First-principles data

Q: What does revPBE give for Co [Fd-3m]?
A: The near-Fermi-level density of states (DOS, window half-width ≈ 0.4 eV) is 1.152 states/eV per atom, the degree of spin polarisation around EF is -67.99 % and the largest atomic spin magnetic moment is 1.768 μB.
Experimentally, Co (phase not stated) has an ordered moment of 1.71 μB (for Co, net of 3d and 4s parts, neutron diffraction).

Q: What does r²SCAN give for carbon substituting for arsenic (4-fold site) in Cd₄RbAs₃ [R-3m] (16.7% C) (remark: doubtful)?
A: The near-Fermi-level density of states (DOS, window half-width ≈ 0.4 eV) is 0.204 states/eV per atom.

Task: estimate the DFT-LDA result for a neutral rhenium monovacancy in hexagonal ReB₂ [P6₃/mmc] (24-atom cell).
Answer: near-Fermi-level density of states (DOS, window half-width ≈ 0.4 eV) 0.361 states/eV per atom

Task: estimate the rev-vdW-DF2 result for ReMo₃S₇Te [P3m1].
Answer: near-Fermi-level density of states (DOS, window half-width ≈ 0.4 eV) 0.193 states/eV per atom

Task: estimate the DFT-LDA result for MoW₂TaN₄ [P3m1].
Answer: near-Fermi-level density of states (DOS, window half-width ≈ 0.4 eV) 0.352 states/eV per atom

Task: estimate the GGA-PBE result for a neutral indium monovacancy (6-fold site) in In₃Ni₂ [P-3m1] (30-atom cell).
Answer: near-Fermi-level density of states (DOS, window half-width ≈ 0.4 eV) 0.403 states/eV per atom

Q: What does TPSS give for VTiHfWO₈ [P2]?
A: The near-Fermi-level density of states (DOS, window half-width ≈ 0.4 eV) is 0.482 states/eV per atom, the degree of spin polarisation around EF is 66.18 % and the largest atomic spin magnetic moment is 1.890 μB.

Task: estimate the SCAN result for oxygen substituting for nitrogen (site 2 of 5) in W₄Ta₂CN₅ [Cm] (10% O).
Answer: near-Fermi-level density of states (DOS, window half-width ≈ 0.4 eV) 0.374 states/eV per atom

Task: estimate the r²SCAN result for a neutral N vacancy (next to 1 Nb, 3 Ta and 1 V) in Ta3Nb2VN6 [P3] (36-atom cell).
Answer: near-Fermi-level density of states (DOS, window half-width ≈ 0.4 eV) 0.181 states/eV per atom, degree of spin polarisation around EF 12.98 %, total magnetic moment per cell 1.228 μB and largest atomic spin magnetic moment 0.882 μB

Task: estimate the GGA-PBEsol result for Sr substituting for Eu in EuB6 [Pm-3m] (1 in 4).
Answer: near-Fermi-level density of states (DOS, window half-width ≈ 0.4 eV) 0.804 states/eV per atom, degree of spin polarisation around EF 94.59 %, total magnetic moment per cell 20.43 μB and largest atomic spin magnetic moment 6.477 μB

Q: What does DFT-LDA give for Al₁₂NbTaTi₂ [Pmmm]?
A: The near-Fermi-level density of states (DOS, window half-width ≈ 0.4 eV) is 0.316 states/eV per atom.

Task: estimate the r²SCAN result for Cl substituting for N (site 2 of 2) in δ-MoN [P63mc] (1 in 16).
Answer: near-Fermi-level density of states (DOS, window half-width ≈ 0.4 eV) 0.377 states/eV per atom

Q: What does GGA-PBEsol give for a neutral lithium monovacancy in CoLiAs [P4/nmm] (24-atom cell)?
A: The near-Fermi-level density of states (DOS, window half-width ≈ 0.4 eV) is 0.656 states/eV per atom.

Q: What does GGA-PBEsol give for Au₅Sb [R32] (remark: doubtful)?
A: The near-Fermi-level density of states (DOS, window half-width ≈ 0.4 eV) is 0.291 states/eV per atom.

Task: estimate the GGA-PBE result for manganese substituting for copper in Al₆Cu₂Ru [P-3m1] (1 in 8).
Answer: near-Fermi-level density of states (DOS, window half-width ≈ 0.4 eV) 0.422 states/eV per atom, degree of spin polarisation around EF -0.99 %, total magnetic moment per cell 2.49 μB and largest atomic spin magnetic moment 2.591 μB

Q: What does r²SCAN give for Al₄Cu₂CoIr [Cmm2]?
A: The near-Fermi-level density of states (DOS, window half-width ≈ 0.4 eV) is 0.091 states/eV per atom.

Task: estimate the GGA-PBE result for tin substituting for gallium in GaInAsSb [R3m] (1 in 7).
Answer: near-Fermi-level density of states (DOS, window half-width ≈ 0.4 eV) 0.150 states/eV per atom

Task: estimate the GGA-PBE result for a neutral germanium monovacancy in PbGe [F-43m] (32-atom cell).
Answer: near-Fermi-level density of states (DOS, window half-width ≈ 0.4 eV) 0.369 states/eV per atom

Q: What does r²SCAN give for tantalum substituting for tungsten in Mo₃WC₄ [Imm2] (1 in 4)?
A: The near-Fermi-level density of states (DOS, window half-width ≈ 0.4 eV) is 0.215 states/eV per atom.

Task: estimate the DFT-LDA result for a neutral cobalt monovacancy (next to 3 Co, 6 Ge and 2 Ni) in Co₂NiGe₂ [P3m1] (30-atom cell).
Answer: near-Fermi-level density of states (DOS, window half-width ≈ 0.4 eV) 0.873 states/eV per atom

Q: What does SCAN give for bromine substituting for sulfur (next to 3 Re) in Re₃MoS₄Te₄ [R3m] (1 in 8)?
A: The near-Fermi-level density of states (DOS, window half-width ≈ 0.4 eV) is 0.186 states/eV per atom.

Q: What does rev-vdW-DF2 give for TaHfSe₄ [P-3m1]?
A: The near-Fermi-level density of states (DOS, window half-width ≈ 0.4 eV) is 0.351 states/eV per atom.

Q: What does vdW-DF-C09 give for Hf substituting for Zr in ZrTiH4 [C2/m] (1 in 4)?
A: The near-Fermi-level density of states (DOS, window half-width ≈ 0.4 eV) is 0.327 states/eV per atom.

Task: estimate the GGA-PBE result for Pt substituting for Ru (next to 4 Al, 4 Ru and 4 Ti) in Ti2Ru3Al3 [P-4m2] (1 in 12).
Answer: near-Fermi-level density of states (DOS, window half-width ≈ 0.4 eV) 0.639 states/eV per atom